Computed values

wurtzite GaN in P63mc, Mn on Ga's site next to interstitial F, charge 0, spin 3/2, about Cs symmetry, nucleus: Ga with 4 N at 1.93 to 1.94 Å, 3.26 Å from the atom with the most spin, mean of 2 alike by DD-PBE0 on HSE06 geometries (remark: the isotropic part lacks core polarization) → ⁶⁹Ga isotropic hyperfine coupling 25.0 MHz, Ga-69 dipolar hyperfine constant A_dip (A∥ = A_iso + 2A_dip) 1.63 MHz
beta-Ga2O3, complex formed by the Li interstitial and Li on the Ga site, charge 0, spin 1/2, on the Ga site with 4 O at a mean 1.84 Å, about C1 symmetry, nucleus: Ga with 4 O at 1.82 to 1.87 Å, 3.26 Å from the atom with the most spin by HSE06 (remark: a lower, rearranged state exists; the isotropic part lacks core polarization) → ⁶⁹Ga isotropic hyperfine coupling -16.6 MHz, Ga-69 dipolar hyperfine constant A_dip (A∥ = A_iso + 2A_dip) 0.48 MHz